Computed values

vdW-DF gives CoAuSn2 (P-3m1) a lowest optical phonon at the zone centre (negative if imaginary) of 82.97 cm⁻¹.
PBEsol gives K5AgO2Se (P4/mmm) (+2% uniaxial strain along [001], other dimensions held) a theoretical smallest direct gap of 1.613 eV.
PBEsol+DMFT predicts that ferroelectric LN (R3c, no. 161) has a largest lasting moment of a d shell in the paramagnet of 0.000 μB and a largest instantaneous moment of a d shell of 1.360 μB.
MACE-MPA-0 (machine-learned potential) predicts that hexagonal MoCo7 (P-6m2, no. 187) has an elastic constant C44 of 83.58 GPa, a Poisson's ratio (Hill average) of 0.294, a longitudinal speed of sound in a polycrystal of 6.053 km/s, a transverse speed of sound in a polycrystal of 3.271 km/s and an elastic Debye temperature of 484.0 K.
optB88-vdW gives monoclinic MgCd2Te3 (C2, no. 5) (+3% shear deformation between [100] and [010]) a mean electron mass of 0.08 electron masses.
EAM (force field) predicts that orthorhombic TaW7 (Cmmm, no. 65) (remark: without LO-TO splitting) has a top optical phonon of 229 cm⁻¹.
TASK predicts that tetragonal Cs2CAs2 (I4/mmm, no. 139) has a hole mass (harmonic mean over directions) of 1.471 m_e.
PBEsol predicts that monoclinic Fe6InGa3Al2 (Cm, no. 8) has a net moment of 0.8 μB per atom.